Simulation summary

Au1 Cu1 Hf1 Ti1 (P4mm) was studied in DFT-PBEsol, where its bulk modulus equals 152 GPa.
Al1 Ga4 Zn3 (R-3m) was studied in DFT-r2SCAN (remark: doubtful: the k-mesh, or the interpolation on it, may be too coarse), where its bulk modulus equals 61 GPa.